alpha-phase Al₂O₃ with a clean exposed (11̄02) plane, ordered monolayer of the sulfonic acid C10H5F17O3S (R-SO3H → RSO3* + H*, R = 1H,1H,2H,2H-perfluorodecyl, H* on a surface anion), areal density 3.08 nm⁻², 3-molecule supercell by BEEF-vdW on rev-vdW-DF2 geometries (remark: this kind of calculation missed its lab check; such changes were mostly too negative) -> work function change upon coating (vacuum level shift, no band bending) 0.70 eV
β-Si₃N₄(0001) with NH₂ at 6.0 × 10¹⁴ cm⁻² and NH at 6.0 × 10¹⁴ cm⁻², reaction N-Zr(NMe2)3* + N2H4 → N-Zr(NMe2)2(NHNH2)* + HNMe2 (co-reactant's ligand exchange; following N-H* + Zr(NMe2)4 → N-Zr(NMe2)3* + HNMe2; the grafted Zr is bonded to one NH and one NH2 of the surface), cell area 1.50 nm² by r2SCAN+rVV10 -> calculated E_LUMO − E_HOMO of the thin slab before the step (surface states counted) 3.29 eV, calculated band gap E_g of the thin slab with surface states at the transition-state geometry 3.36 eV, calculated thin-slab band gap with surface states for the product surface after any gaseous product has desorbed 3.26 eV
hexagonal boron nitride, (V_{B} + C_{B}) complex, at the measured lattice, charge -1, spin 1/2, about Cs symmetry, nucleus: B with 3 N at 1.39 to 1.50 Å, 1.39 Å from the atom with the most spin by HSE06 hybrid DFT (remark: in a test radical the isotropic part was over 25% off the all-electron value) -> smallest-magnitude ¹¹B A-tensor principal component 1.13 MHz, intermediate-magnitude principal value of A(¹¹B) -1.73 MHz, ¹¹B principal hyperfine component A_zz (largest in magnitude) 15.8 MHz, core-polarization contribution to the ¹¹B isotropic hyperfine coupling constant 0.21 MHz
BAs (F-43m) with S on 1.56% of the As sites (5.7×10²⁰ cm⁻³), periodic array of neutral dopants, at the undoped r2SCAN lattice, no spin-orbit coupling by LAK on r2SCAN geometries (remark: not checked against measurements) -> free-electron count per dopant 1
amorphous SiO₂ terminated by -OSi(CH₃)₃ at 2.1 nm⁻² and -OH at 2.1 nm⁻², etch step (*O)3Si(OSi(CH3)3) + HF(g) + H2O(g) → (*O)3SiF + H2O(g) + Si(CH3)3(OH)(g) (HF replacing OSi(CH3)3, with H2O as the proton's relay), surface Si with pre-reaction bonds to O of 1.59, 1.61, 1.65 and 1.65 Å, of which the 1.59 Å one breaks, lateral cell area 1.45 nm² by HSE06-D3(BJ)//r2SCAN+rVV10 (remark: one patch of a glass that a learned potential made; one site of one small amorphous model; the product has a lower form) -> calculated electronic band gap of the thin slab model at the end of the step, including surface states, with any evolved gas removed 6.49 eV, top of the slab's occupied states relative to vacuum at the end of the step, with any evolved gas removed -7.86 eV, E_LUMO of the reacted slab (E_vac = 0, any gas product removed) -1.36 eV
ruthenium (0001) bearing a complete H adlayer in the fcc positions, Hf atom (in a molecule with no bond to the surface; bonded to 4 O) of intact adsorbed Hf(OMe)4, adsorbed at a surface density of 0.99 × 10¹⁴ per cm² by RPBE ΔSCF on r2SCAN+rVV10 geometries (remark: its lab check passed, but had no case like this; its calibration, in a metal, may not carry over; the hole is probably overscreened in this small cell; less sure for a transition metal in a compound) -> Hf 4f7/2 core-level binding energy relative to E_F (calibrated against one experimental peak) 15.96 eV
amorphous In-Ga-Zn-O (In:Ga:Zn = 3:1:1), O atom (bonded to 1 In, 1 Ga and 2 Zn; 3.53 Å from the defect) at interstitial H (charge -1; as H on metal; nearest metals Zn at 1.7 Å, In at 1.8 Å, Zn at 2.8 Å, Ga at 3.1 Å and In at 3.2 Å) by r2SCAN meta-GGA (remark: not checked against measurements; a learned potential made the glass; usually not the lowest form at this charge; without the cell's charged background, about 0.2 eV higher per unit of positive charge; with the core hole its sign may differ) -> O 1s binding energy shift in the initial-state approximation, relative to the O mean in the pristine film 0.08 eV, ΔE_B(O 1s, initial state) with respect to the same site in the defect-free cell 0.04 eV
cassiterite (tin dioxide), V_{Sn} center, spin-polarized, total moment 0 μB at charge state 0 and 1 μB at charge state -1, not the lowest-energy structure but a metastable one at charge state 0 by DD-r2SCAN (remark: the same atoms are lower as another defect; a lower electronic state was found; one vibration describes it poorly; such barriers missed their lab check, and real ones can be far lower) -> classical activation energy for electron capture at charge 0, from the CC diagram 0.48 eV, classical thermal barrier for hole capture from the 1D configuration-coordinate model, starting charge state -1 0.01 eV
reaction of adsorbed H₂O with adsorbed Cl to give adsorbed HCl and adsorbed OH on Mo(110) pre-covered with 5.3 Cl atoms per nm², supercell area of 1.12 nm² by RPBE//rev-vdW-DF2 (remark: the saddle has no imaginary mode on a rigid slab; the layer rearranges into a higher form than its reference, and a lower one may exist; the clean surface's value is doubtful) -> transition-state energy relative to that on the clean surface, both referenced to the gas phase 0.42 eV
bond-breaking step CH₃CH₂OH* → CH₃CH₂O* + hydrogen adatom on rhodium (111) with a preadsorbed PF₃ density of 3.0 nm⁻², supercell area of 1.01 nm² by harmonic transition-state theory on rev-vdW-DF2 (remark: this method missed its lab check on clean surfaces' barriers; any barrier to entering the layer is left out) -> log10 of the reactive sticking coefficient at 300 °C, neglecting site blocking by the layer -2.1
niobium phosphide (I4₁md), cleavage along the (001) plane, NbAs-type, cleaved between atomic layers 1.91 Å apart to give Nb- and P-terminated surfaces by RPBE on rescaled r2SCAN geometries (remark: not checked against measurements; the clean faces are a reconstruction, which may need heat to form) -> relaxed cleavage energy (sum over both faces, 1×1 cell) 2.77 J/m^2
aluminum arsenide, Cl_{As} center, q = +2 by PBEsol (partly with r2SCAN force constants) + T-matrix (remark: not checked against measurements; the defect's scattering is probably a little low; a charged defect's resonance can depend on the cell's size; rough, as an atom is too loosely held to be harmonic) -> lowest phonon resonance frequency (sharp or broad resonance) in the scattering phase shifts 0.52 THz
Si(100)-(2×1), with one H on each dimer atom, band of the skeletal bend at C bonded to three C and Hf (mixed with the motion of the slab's own bonds; the lower in wavenumber of 2 such; 2 modes per cell) at the reacting site after the step Si-H* + Hf(MeCp)2Me(OMe) → Si-Hf(MeCp)2(OMe)* + CH4, 1.2 nm² cell by rev-vdW-DF2 (remark: not checked against measurements; the product may have lower forms; less sure, as it couples to atoms that were held) -> infrared band strength per cell for out-of-plane polarisation 0.3 km/mol
silver, vacancy-mediated Mg diffusion on the Ag sublattice, path: the lowest for long-range travel by r2SCAN meta-GGA (remark: the same calculation in PBEsol missed its lab check) -> migration volume (positive if pressure raises the barrier) 3.3 Å3, lowest slope of migration energy vs. tensile biaxial strain in the (111) plane among hop orientations -27 meV/%, biaxial strain sensitivity of the activation energy for migration, (111) plane, tension positive, signed maximum over orientations -19 meV/%, minimum strain derivative of the migration barrier over orientations, uniaxial stress along [100] (tensile strain positive) -53 meV/%, (∂E_m/∂ε)_max over orientations, uniaxial stress along [100], tension positive 24 meV/%
the reaction AlH(CH3)2* → Al(CH3)2* + H* on Al/Co-terminated CoAl(110) precovered with 6.6 Cl per nm², 0.91 nm² cell by RPBE//rev-vdW-DF2 -> activation energy (E_a) relative to the adsorbed reactant state 0.24 eV, transition-state energy relative to the separately adsorbed products 0.89 eV, apparent activation energy relative to the gas-phase reactant -0.66 eV
gas-phase oxidative-addition pathway from Ru(CO)₃ + HF to RuHF(CO)₃ by ωB97M-V//ωB97X-D3(BJ) (remark: this method missed its lab check on transition metals' reaction enthalpies) -> ΔH_rxn at 298 K -152.6 kJ/mol, ΔG_rxn (100 °C, 1 bar) -99.3 kJ/mol, ΔG_rxn (200 °C, 1 bar) -84.7 kJ/mol, ΔG_rxn (300 °C, 1 bar) -70.2 kJ/mol, ΔG_rxn (400 °C, 1 bar) -55.7 kJ/mol
amorphous In-Ga oxide (In:Ga = 2:1), O atom (bonded to 4 In; 3.81 Å from the defect) at an O vacancy holding one H (charge +1; as H on metal; the missing O was bonded to 2 In and 1 Ga; nearest metals Ga at 1.9 Å, In at 2.3 Å, In at 2.6 Å, In at 3.2 Å and In at 3.4 Å) by LAK on r2SCAN geometries (remark: such values missed their lab check; a learned potential made the glass) -> ¹⁷O quadrupolar coupling constant C_Q -2.79 MHz
monoclinic zirconium dioxide (P2₁/c), Sn_{Zr} center, N↑ − N↓ equivalent to 1 μB at q = +1 and 0 μB at q = 0 by HSE06 hybrid DFT -> generalised configuration coordinate offset ΔQ between the +1 and 0 charge states 2.64 amu^½ Å, largest atomic displacement between the +1 and 0 charge states 0.16 Å
aluminum nitride, Pt_{Al} center, charge -1, spin 1, about Cs symmetry, nucleus: Pt with 4 N at 2.11 to 2.17 Å, part of the defect and with the most spin by PBEsol on HSE06 geometries -> integrated spin magnetization in the atom's Voronoi volume 1.002 electrons
reaction MoH2Cp2(g) + 13/2 H2(g) + NH3(g) → MoN(s) + 2 C2H2(g) + 6 CH4(g) by optB88-vdW//rev-vdW-DF2 (remark: this method missed its lab check, putting depositions too far uphill) -> reaction energy (electronic) -3.29 eV, reaction free energy at 200 °C with each gas at 1 bar -2.79 eV, reaction free energy at 300 °C with each gas at 1 bar -2.87 eV, reaction free energy at 400 °C with each gas at 1 bar -2.92 eV
potassium interstitial in amorphous TeO₂, E_F = (E_VBM + E_CBM)/2 by PBEsol on r2SCAN geometries (remark: not checked against measurements; a learned potential made the glass) -> thermodynamically stable charge state 1 e
a-InGaZnO₄ (cooling rate 3 K/ps), O atom (bonded to 2 Ga and 1 Zn; 3.51 Å from the defect) at interstitial H (charge -1; as a hydroxyl; nearest metals Ga at 2.4 Å, Ga at 2.4 Å, Zn at 2.6 Å, Ga at 3.2 Å and Ga at 3.3 Å) by r2SCAN meta-GGA (remark: such values missed their lab check; a learned potential made the glass; it may ionize in a larger cell; metals trap two of the electrons, and in HSE06 such forms are almost never as stable as charge +1) -> ¹⁷O quadrupolar coupling constant C_Q 5.50 MHz, asymmetry parameter of the nuclear quadrupole interaction 0.24
fluorinated monoclinic HfO2(-111), with 18.3 F per nm², ligand transfer F* + In(CH3)3 → CH3* + InF(CH3)2, which hands CH3 to a top Hf atom (originally bonded to 5 F and 3 O), 1.31 nm² cell by ωB97M-V//r2SCAN+rVV10 (remark: r2SCAN+rVV10 missed its lab check on barriers; a barrierless path may exist; a lower path may exist; a more strongly bound state lies off this path; the starting site has a lower form; the surface is metastable, as it has a lower form) -> overall energy barrier, desorption included (largest energy rise from any state to any later state) 1.91 eV
gaseous WCp2, name: bis(cyclopentadienyl)tungsten by ωB97M-V//ωB97X-D3(BJ) -> AEA 0.35 eV